{"compound": "tetragonal germanium(IV) oxide", "system": "C substitutional on O, neutral", "method": "DFT-PBEsol", "distance from C to Ge (the 3 nearest Ge) [Å]": 1.95, "stretching force constant between C and Ge (the 3 nearest Ge) [eV/Å²]": 14.0, "distance from C to O (the nearest O) [Å]": 2.54, "stretching force constant between C and O (the nearest O) [eV/Å²]": 5.4}